Calculated properties

compound & symmetry & functional & result \\
\hline
FeRu$_{5}$Ga$_{6}$ & Immm & r2SCAN meta-GGA & DOS(E$_{F}$) 0.29 per eV per atom \\
MgVTeO$_{6}$ & P$\bar{3}$1c & r2SCAN meta-GGA & calculated E$_{g}$ 0.73 eV \\